Simulation summary

Crystal & Space group & Case & Theory & Result \\
\hline
CeFeRuB6 & Imm2, orthorhombic & - & DFT-r2SCAN & volume 9.4 Å³/atom \\
Cs3Ag2AuSb2 & C2/m, monoclinic & - & DFT-r2SCAN & volume 37.6 Å³/atom \\
MgP4 & P21/c & - & DFT-PBE & magnetic moment 0.00 μB/atom \\
Mn2VSbO6 & P1, triclinic & - & r2SCAN+U & volume 11.5 Å³/atom \\
Cs2Zn3Al3P6 & R32, rhombohedral & non-spin-polarized & DFT-r2SCAN & computed band gap 0.00 eV \\
LiBiF4 & Pmmn, orthorhombic & - & DFT-HSE06 & computed least direct gap 6.44 eV; density 6.01 g/cm³; energy above competing phases 40 meV/atom \\
Li4BN2H & Immm, orthorhombic & non-spin-polarized & DFT-r2SCAN & computed band gap 3.51 eV \\
Cu7Sn3S10 & C2 & - & DFT-PBE & density 4.60 g/cm³; energy above competing phases 4 meV/atom; cohesive energy 3.58 eV/atom; states at Fermi level 0.30 per eV per atom \\
Tl5AsS4 & Cm, monoclinic & - & r2SCAN+rVV10 & volume 29.0 Å³/atom \\
Ca(HSO4)2·H2O & C2/c & - & r2SCAN+rVV10 & volume 11.8 Å³/atom \\
Sr2CaSnS4 & Pmn21 & - & DFT-HSE06 & computed least direct gap 1.39 eV \\
Cu4SnS5 & I-4m2, tetragonal & - & DFT-r2SCAN & density 4.64 g/cm³; cohesive energy 3.64 eV/atom; states at Fermi level 0.511 per eV per atom \\